Calculated properties

With HSE06-D3(BJ)//r²SCAN+rVV10, we obtain for the etch step (*GeH)(*Si)2Si(OH) + H2O(g) → (*Si)2Si(OH)2 + *GeH2 (H2O breaking the Si-Ge dimer bond) on Si0.5Ge0.5(100)-(2×1), with one H on each dimer atom (at the Si that starts bonded to O at 1.66, Si at 2.35, Si at 2.36 and Ge at 2.47 Å, whose 2.47 Å bond breaks, 1.22 nm² cell) (remark: not checked against measurements; one random arrangement of the alloy) an adsorption energy before reaction (negative if bound) of -0.48 eV. Calculations on the reaction WF6 → WF5* + F* (dissociative adsorption) on adsorbate-free Ti(0001) (in-plane supercell area 1.19 nm²) with RPBE//r²SCAN+rVV10 (remark: not checked against measurements; its electronic state is in doubt; may bind too weakly, as it quenches the slab's magnetism in r2SCAN+rVV10; r2SCAN+rVV10's magnetism here may be an artefact) yield an adsorption energy before reaction (negative if bound) of -1.46 eV. Calculations on the ligand transfer F* + GeCl4 → Cl* + GeFCl3, which hands Cl to a top Al atom (originally bonded to 2 O and 2 F) on am-Al2O3 with 7.2 F per nm² of surface (1.11 nm² slab cell) with RPBE//r²SCAN+rVV10 (remark: not checked against measurements; one patch of a glass that a learned potential made; the surface is metastable, as it has a lower form) yield an adsorption energy before reaction (negative if bound) of 0.21 eV, a reaction energy (from the separated reactants to the separated products) of 0.38 eV, a reaction energy (from the separated reactants to the adsorbed products, before desorption) of 0.67 eV and a desorption energy of the gaseous product of -0.29 eV. Calculations on the etch step (*Ge)3GeBr + HF(g) → (*Ge)3GeF + HBr(g) (HF replacing Br) on Ge(111) with one Br bonded to every outermost Ge atom (1.25 nm² slab cell) with ωB97M-V//r²SCAN+rVV10 with a CCSD(T) cluster correction (remark: not checked against measurements) yield an adsorption energy before reaction (negative if bound) of -0.17 eV, a reaction energy (from the separated reactants to the separated products) of 0.63 eV, a reaction energy (from the separated reactants to the adsorbed products, before desorption) of 0.35 eV and a desorption energy of the gaseous product of 0.28 eV. Calculations on the ligand transfer F* + Hacac → acac* + HF, which hands acac to a top Sc atom (originally bonded to 6 F) on six-coordinated surface site of ScF3(100) (1.62 nm² slab cell) with HSE06-D3(BJ)//r²SCAN+rVV10 (remark: not checked against measurements) yield an adsorption energy before reaction (negative if bound) of -1.81 eV, a reaction energy (from the separated reactants to the separated products) of -0.92 eV, a reaction energy (from the separated reactants to the adsorbed products, before desorption) of -1.17 eV and a desorption energy of the gaseous product of 0.25 eV. Calculations on the reaction O-H* + SiHMe3 → O-SiMe3* + H2 (first ligand exchange) on α-cristobalite SiO2(101) with a single-silanol surface concentration of 4.9 × 10¹⁴ cm⁻² (A_cell = 1.63 nm²) with HSE06-D3(BJ)//r²SCAN+rVV10 with a CCSD(T) cluster correction (remark: not checked against measurements) yield an adsorption energy before reaction (negative if bound) of -0.44 eV, a reaction energy (from the separated reactants to the separated products) of -1.44 eV, a reaction energy (from the separated reactants to the adsorbed products, before desorption) of -1.52 eV and a desorption energy of the gaseous product of 0.08 eV. With HSE06-D3(BJ)//r²SCAN+rVV10, we obtain for the etch step (*Si)2(*SiH)Si• + CF4(g) → (*Si)2(*SiH)SiF + CF3(g) (the dangling bond taking F from CF4) on H-Si(100) surface (2×1, 1 H on each dimer atom) (A_cell = 1.18 nm²) (remark: not checked against measurements) an adsorption energy before reaction (negative if bound) of -0.15 eV, a reaction energy (from the separated reactants to the separated products) of -0.15 eV, a reaction energy (from the separated reactants to the adsorbed products, before desorption) of -0.28 eV and a desorption energy of the gaseous product of 0.13 eV. Calculations on the ligand transfer F* + Si(CH3)3(NMe2) → NMe2* + SiF(CH3)3, which hands NMe2 to a top In atom (originally bonded to 3 O and 3 F) on fluorinated bixbyite In2O3(111), with 3.4 F per nm² (1.78 nm² cell) with r²SCAN+rVV10 (remark: not checked against measurements; the reagent may bind far more strongly at the surface's O) yield an adsorption energy before reaction (negative if bound) of -1.06 eV.